DFT results

Crystal  Space group  Case  Theory  Seebeck coefficient at 600 K and a carrier concentration of 1e+18 cm⁻³ [μV/K]  Seebeck coefficient at 600 K and a carrier concentration of 1e+19 cm⁻³ [μV/K]  Seebeck coefficient at 600 K and a carrier concentration of 1e+20 cm⁻³ [μV/K]  Seebeck coefficient at 600 K and a carrier concentration of 1e+21 cm⁻³ [μV/K]
K2TeCl6  P21/c  holes  r²SCAN + SOC  744  546  348  152